formula; space group; functional; result
LaCo4Ge4; I4/m; r2SCAN; "electrons per atom (filled shells, La 5d) 2.2; band centre from the Fermi level (filled shells, La 5d) -2.90 eV; electrons per atom (filled shells, La 4f) 0.2; band centre from the Fermi level (filled shells, La 4f) -1.64 eV; electrons per atom (filled shells, Co 3d) 7.9; band centre from the Fermi level (filled shells, Co 3d) -2.16 eV"
CaMg14Bi; Amm2; r2SCAN; "electrons per atom (filled shells, Bi 6s) 1.9; band centre from the Fermi level (filled shells, Bi 6s) -11.42 eV; electrons per atom (filled shells, Bi 6p) 4.7; band centre from the Fermi level (filled shells, Bi 6p) -3.10 eV"